1. mullite-type Bi₂Fe₄O₉: r2SCAN+U stiffness coefficient c44 54.4 GPa, stiffness coefficient c55 39.3 GPa, stiffness coefficient c66 63.5 GPa
2. Cs₂SrCuCl₆ (space group #139): r2SCAN+rVV10 shifted to the HSE06 gap n_∞ 1.71, ε_∞ 2.91, n(589 nm) 1.74, long-wavelength birefringence 0.087, refractive-index anisotropy at 589 nm 0.115, Abbe number 21